Compound, Case, Method, Remark, Shortest bond length C-O [Å], Longest bond length C-O [Å], Bond length C-C [Å], Height above the adsorbate-free surface's top heavy atom [Å]
amorphous HfO2 surface with OH at an areal density of 6.7 nm⁻², "C atom (bonded to 2 O and C) of intact adsorbed acetic acid, coverage 0.84 per nm²", r2SCAN+rVV10, "one small patch, and a learned potential made the glass", 1.24, 1.30, 1.49, -0.9